Simulation summary

CTe₂ [#136], under an applied pressure of 0.5 GPa
functional: HSE06+D3
mean atomic volume: 36.3 Å3/atom

ScZn3AlO6 [R3m]
functional: r2SCAN-L
calculated band gap: 2.28 eV

Zn₂Pb₂SbPAs₂ [#1]
functional: PBEsol
electronic density of states near the Fermi level (within about 0.4 eV): 0.159 states/eV per atom

ε-FeSi [#198]
functional: PET-MAD-S 1.6+D3(BJ) (machine-learned potential)
mean atomic volume: 10.5 Å3/atom

HfFe₄Cu [#216]
functional: HSE06
c44: 79.79 GPa
maximum atom-resolved spin moment: 2.953 Bohr magnetons
Hill-averaged Poisson ratio: 0.268
longitudinal sound speed in the polycrystalline material: 4.885 km/s
polycrystalline transverse sound velocity: 2.749 km/s
Debye temperature ΘD from the average sound velocity: 376.0 K

Na₂LiSbSe₄ [#82], constrained to the Na₂LiPSe₄ lattice
functional: HSE06
onset of the high-absorption region (α ≥ 10/μm): 3.058 eV
R(589 nm): 18.78 %
index of refraction at 589 nm: 2.530
extinction coefficient k at 589 nm: 0.000
index of refraction at 193 nm: 2.018
extinction coefficient k at 193 nm: 1.747

MgCd4S4Se [Imm2]
functional: r2SCAN
hole conductivity effective mass (directional harmonic mean): 0.473 m0

Zn₃Cd₃Se₅Te [#12]
functional: PET-MAD-S 1.6 (machine-learned potential)
mean atomic volume: 22.4 Å3/atom